| Compound | Space group | Method | Result |
|---|---|---|---|
| CeMgNb6O24Sc4 | P-1, triclinic | r²SCAN | D_calc 5.01 g/cm^3; energy relative to competing phases 25 meV atom⁻¹; E_coh 6.84 eV per atom |
| HfMoSi | Pnma, orthorhombic | r²SCAN | formation energy -0.74 eV per atom |